Simulation summary

## ScCu₄In intermetallic (space group F4̄3m, No. 216), +2.4% uniaxial strain along [001]
GGA-PBEsol results
density of states within about 0.2 eV of the Fermi level: 0.114 states/eV per atom
energy relative to the unstrained cell: 3.611 meV/atom
uniaxial stress, positive in tension: 3.371 GPa